DFT results

orthorhombic FeAlF5 (iron aluminum fluoride) (Immm), (100) surface plane, 9.0 Å thick by PBEsol -> average nearest-neighbor distance 1.819 Å, film thickness measured between the outermost atomic centers 7.765 Å, shortest interatomic distance 1.729 Å